1. Ru(0001), with a quarter layer of O in hcp hollows (2×2) versus methylated amorphous SiO2 (a model of SiOCH), with 2.8 Si-CH3 and 1.4 OH per nm², initial uptake of tricarbonyl(2,3-dimethylbutadiene)ruthenium with no inhibitor, precursor at 10 Pa: transition-state theory on r2SCAN+rVV10 (no better than guessing on published processes) (remark: this method missed its lab check on sticking probabilities; first steps on ideal surfaces, not a film's selectivity; one patch of a glass that a learned potential made; the limits are for a further step that takes 1 s or no time; the slab may have a lower form; this approach missed its lab check on selectivity; uptake on O-covered Ru may be too high; uptake on SiOCH may be too low) lower limit of log10 of the uptake rate on O-covered Ru over that on SiOCH (250 °C) 12.0, lower limit of log10 of the uptake rate on O-covered Ru over that on SiOCH (350 °C) 11.1, upper limit of log10 of the uptake rate on O-covered Ru over that on SiOCH (250 °C) 13.6, upper limit of log10 of the uptake rate on O-covered Ru over that on SiOCH (350 °C) 13.7
2. one H atom on free-standing graphene with a six-atom hole (one ring): r2SCAN+rVV10 (remark: not checked against measurements; roughly relaxed, and needn't be a minimum or a saddle) energy relative to the free atom (held at the neck of the widest channel) -0.19 eV
3. amorphous SiO2 surface bearing 4.1 OH groups per nm², reaction O-H* + SiH(NMe2)3 → O-SiH(NMe2)2* + HNMe2 (SiH(NMe2)3 = tris(dimethylamino)silane), 1.45 nm² cell: ωB97M-V//r2SCAN+rVV10 (remark: not checked against measurements; one patch of a glass that a learned potential made; the slab has a lower form) reaction energy before product desorption, relative to the separated reactants -1.29 eV, overall reaction energy, separated reactants to separated products -1.02 eV, product desorption energy 0.27 eV
4. β-Si3N4, selenium substitutional on nitrogen, 2c (on the threefold axis) N site, charge +1, no free-carrier scattering, 1e20 defects/cm³, averaged over directions: HSE06 (partly with r2SCAN force constants) + T-matrix and Boltzmann transport (remark: the same calculation in r2SCAN missed its lab check on dopants that give free carriers; the defect's scattering is probably a little low; this method makes the pure crystal's conductivity far too high) LTC at room temperature with the defect modelled solely by changes in interatomic force constants 130 W m-1 K-1